PBEsol predicts that a neutral nickel-on-copper antisite defect in Al₄CuNi₃ in Pmmm (32-atom cell, μi = μi(pure element)) has a formation energy E_f of -0.9 eV. r2SCAN gives a (100) slab of Ti₂Te₃ in C2/m (18.0 Å thick film) (remark: doubtful: the differences between the cells may be largely numerical noise or rounding) a vacuum work function of 4.4 eV. HSE06 gives a (110) slab of PtIr₃ in P4/mmm (5.8 Å thick film) a density of states N(E) averaged over approximately EF ± 0.2 eV of 0.876 states/eV per atom. HISS predicts that Mg2SiTe4 in I-42m has a calculated largest eigenvalue gap in the neighborhood of the Fermi level of 2.600 eV and a calculated energy gap between occupied and unoccupied states of 2.600 eV.